Computed values

r2SCAN predicts that ScTa$_4$C$_4$ in I4/m has a density of 12.03 g/cm³, an energy above competing phases of 0 meV/atom, a cohesive energy of 8.15 eV/atom and a states at Fermi level of 0.18 per eV per atom.